According to r2SCAN meta-GGA, 15R-SiC has an energy of formation of -0.4 eV per atom. Measurements on it find a formation enthalpy of -65.6 kJ/mol (15R, 298 K).